Simulation summary

1. Hf_In near the a-HfO2/a-In3GaZn2O8 interface, distance to interface 2 = 0.8 Å, in a-In3GaZn2O8, O coordination number 6: HSE06 (remark: one site in one model; shallow levels aren't counted) charge state stable throughout the band gap of amorphous In3GaZn2O8 1 e